Computed values

| Compound | Case | Theory | Remark | Result |
|---|---|---|---|---|
| AlH₃Br_ads + MoO₂Br_ads → MoHO₂Br_ads + AlH₂Br_ads over Mo(110) | - | rev-vdW-DF2 | this method puts whole depositions too far uphill; a bond is so stretched that an adsorbate may be little more than its pieces | reaction energy for separately adsorbed reactants and products 0.02 eV |
| acid hydrolysis of the Si–Si bond in the silicon cluster model Si(SiH₃)F₂-SiH₃ by H₃O⁺ in aqueous solution | 3 additional explicit waters, etchant concentration 1 mol/L, associative mechanism, alternative to the lowest-energy path located | DLPNO-CCSD(T)/CBS//B3LYP-D4 plus ωB97M-V/SMD solvation | this method missed its lab check; probably too high, as the hydronium must stay beside the bond | effective activation Gibbs energy at 25 °C (maximum rise above the lowest preceding minimum, reactants included) 169.1 kJ mol⁻¹ |